{"formula": "La2SiO5", "sg": "P21/c", "case": "Al on Si's site", "xc": "r2SCAN with HSE06 band edges", "remark": "further charges may be stable", "zero-phonon line energy E_ZPL for capture of an electron by the defect with charge 0 [eV]": 5.26, "relaxation energy for electron capture in charge state 0 [eV]": 1.33, "average vibrational quantum for electron capture by a centre of charge 0 [meV]": 49, "lower bound on the Huang–Rhys factor S for electron capture in charge state 0": 26.9, "configuration-coordinate crossing-point barrier for electron capture by the 0 charge state [eV]": 2.92, "free-to-bound emission peak (radiative electron capture, initial q = 0) [eV]": 3.94}
{"formula": "Zn3WN4", "sg": "Pmn21", "case": "interstitial W", "xc": "r2SCAN with HSE06 band edges", "ZPL for capture of a valence-band hole (initial charge state +1) [eV]": 2.14, "dFC (hole capture, initial charge state +1) [eV]": 0.39, "mean energy of the phonons coupled to hole capture by a centre of charge +1 [meV]": 61, "lower bound on the electron–phonon coupling strength (Huang–Rhys S) for hole capture at defect charge +1": 6.4, "classical NMP hole-capture barrier (initial charge state +1) [eV]": 1.99, "PL peak position for radiative hole capture by the +1 charge state [eV]": 1.76}